DFT results

a-Ta₀.₆Ge₀.₄O₂.₃–4H-SiC interface by r2SCAN with hybrid band edges (remark: a learned potential made the glass) -> VBO (4H-SiC relative to Ta₀.₆Ge₀.₄O₂.₃) 2.49 eV